Simulation summary

With r2SCAN, we obtain for La3Pd7P4 [#12] a D(E_F) of 0.31 per eV per atom.

Calculations on CuAg2Zn3 [#12] with r2SCAN yield an average atomic basin volume of copper from Bader analysis of 13.3 Å^3, an average atomic basin volume of silver from Bader analysis of 16.9 Å^3 and an average atomic basin volume of zinc from Bader analysis of 13.7 Å^3.

Calculations on SrLaNiTaO6 [#8] with r2SCAN+U yield an electron band mass of 3.30 m_0.

With r2SCAN, we obtain for FeCo6Zn [#187] a Fe 3d orbital occupancy per atom of 6.7, a barycentre of the filled part of the Fe 3d band referenced to the Fermi energy of -2.87 eV, a Co 3d orbital occupancy per atom of 7.8, a barycentre of the filled part of the Co 3d band referenced to the Fermi energy of -2.71 eV, a Zn 3d orbital occupancy per atom of 9.9 and a barycentre of the filled part of the Zn 3d band referenced to the Fermi energy of -7.79 eV.